Calculated properties

WC gives a two-dimensional (2D) nanosheet of SnS₂ an ionization energy of 6.76 eV. LDA predicts that a sheet of ZrSn3S8 (-1.2% biaxial strain in its plane) has an ionization energy of 6.72 eV. HSE06 predicts that a two-dimensional (2D) nanosheet of NbSeI₂ has an ionization energy of 5.83 eV. LDA gives a two-dimensional (2D) nanosheet of As₂Se₃ (εxx = +1.6%, other strain components zero, x ∥ shortest lattice vector) an ionization energy of 5.47 eV. PBE+D3 predicts that a sheet of In2S3 has an ionization energy of 6.78 eV. LDA gives a two-dimensional (2D) nanosheet of WSeTe (in-plane strain: +0.5%, biaxial) (remark: doubtful) an ionization energy of 5.57 eV. HSE06@PBE predicts that a two-dimensional (2D) nanosheet of BiSnSbTe₄ has an ionization energy of 5.19 eV. PBE gives a two-dimensional (2D) nanosheet of ordered In₀.₅Ga₀.₅Se (remark: doubtful) an ionization energy of 5.84 eV. r2SCAN predicts that a two-dimensional (2D) nanosheet of SrGeO₂ has an ionization energy of 3.45 eV. RPBE predicts that a two-dimensional (2D) nanosheet of BiSbSe₂Te (εxx = +4%, other strain components zero, x ∥ shortest lattice vector) has an ionization energy of 5.36 eV. PBE predicts that a sheet of Sb4SeTe5 (+0.5% biaxial strain in its plane) has an ionization energy of 5.00 eV. PBEsol predicts that a two-dimensional (2D) nanosheet of HfNBr (in-plane strain: +2%, biaxial) has an ionization energy of 6.22 eV. LDA gives a sheet of SnS (on the lattice of SnSe) an ionization energy of 5.18 eV. PBEsol gives a sheet of GeBi2Te4 (+1% uniaxial strain along a shortest lattice vector) (remark: doubtful: the k-points may have missed a band edge, or a crossing of bands) an ionization energy of 5.18 eV. LDA gives a two-dimensional (2D) nanosheet of PtSSe (in-plane strain: +1%, biaxial) an ionization energy of 6.05 eV. HSE06@PBE predicts that a two-dimensional (2D) nanosheet of Pb₃CdO₄ (remark: doubtful) has an ionization energy of 5.11 eV.